Task: estimate the MS0 result for a neutral S-on-W antisite defect (SW) (next to 6 Se) in ordered W0.5Mo0.5S0.5SeTe0.5 in P3m1 (48-atom cell, chemical potentials of the pure elements) (remark: doubtful: it includes the strain energy of another functional's geometry).
Answer: formation energy E_f 5.7 eV

Q: What does LDA give for SrCo2Ga2(1 0 0) in I4/mmm (8.3-Å-thick slab)?
A: The maximum atom-resolved spin moment is 0.822 μ_B.